Calculated properties

Within PBEsol, Ca4PdIn (space group No. 15) (remark: without LO-TO splitting) is found to have a highest phonon wavenumber at q = 0 (without LO–TO splitting) of 217 cm⁻¹.

Within SevenNet-0 (machine-learned potential), Ta3Mo5 (space group No. 139) (remark: without LO-TO splitting) is found to have a highest phonon wavenumber at q = 0 (without LO–TO splitting) of 164 cm⁻¹.